Simulation summary

compound; system; theory; no. of broken back bonds (whole cell)
GaN(101̄0) whose top Ga and N atoms carry one NH₂ and one H respectively, after Br has displaced 2.0 NH₂ per nm²; 0.99 nm² surface cell; r2SCAN+rVV10; 0